transition-state theory on rev-vdW-DF2//r²SCAN+rVV10 run on otherwise clean Si(001)-(2×1) with one subsurface Ge atom directly below the reaction site, reaction GeH3* → GeH2* + H* (decomposition of an adsorbed fragment; the group's H moves to a surface Si atom that is two bonds from its site) at the two atoms of one dimer (Si-GeH3 and Si-H), surface cell area 2.36 nm² (remark: r2SCAN+rVV10 missed its lab check on barriers; a lower path may exist; may be too high, as neighbouring dimers tilt alike at a saddle) finished: log10 of the rate constant of crossing the barrier in s⁻¹ (400 °C) = 7.2, log10 of the rate constant of crossing the barrier in s⁻¹ (600 °C) = 8.3, log10 of the rate constant of crossing the barrier in s⁻¹ (800 °C) = 9.0, log10 of the rate constant of crossing the barrier in s⁻¹ (1000 °C) = 9.5
transition-state theory on HSE06-D3(BJ)//r²SCAN+rVV10 with a ωB97M-V cluster correction run on (101) surface of α-cristobalite SiO2 with 4.9 Q³ silanols per nm², reaction Si-O-H* + SiCl4 → Si-O-SiCl3* + HCl (next cycle's ligand exchange; following O-H* + SiCl4 → O-SiCl3* + HCl and then O-SiCl3* + H2O → O-SiCl2(OH)* + HCl and then O-SiCl2(OH)* + H2O → O-SiCl(OH)2* + HCl and then O-SiCl(OH)2* + H2O → O-Si(OH)3* + HCl; the grafted Si is bonded to one O of the surface), 1.63 nm² surface cell (remark: r2SCAN+rVV10 missed its lab check on barriers; a higher saddle may lie on the way) finished: log10 of the rate constant of crossing the barrier in s⁻¹ (from the adsorbed state, 300 °C) = 4.1, log10 of the rate constant of crossing the barrier in s⁻¹ (from the adsorbed state, 400 °C) = 5.2